Calculated properties

slab of GaN(0001) passivated with NH2 on ¾ of its uppermost Ga atoms and NH3 on the remaining ¼, etch step *Ga + *NH2 + HF(g) + H2O(g) → *Ga-F + H2O(g) + NH3(g) (HF turning NH2 into NH3, with H2O as the proton's relay), 1.05 nm² cell by RPBE//r2SCAN+rVV10 (remark: not checked against measurements; includes a rearrangement after desorption; the polar slab has an unscreened field) => energy change on desorption of both gaseous products -2.63 eV
TMS-capped α-cristobalite SiO2(101) (2.4 OTMS/nm², 2.4 OH/nm²), etch step (*O)Si(CH3)3 + HF(g) + HF(g) → (*O)SiF(CH3)2 + CH4(g) + HF(g) (HF replacing CH3, with a second HF as the proton's relay), 1.63 nm² cell by r2SCAN+rVV10 (remark: not checked against measurements; a better way to the gas may need less) => energy change on desorption of both gaseous products 0.50 eV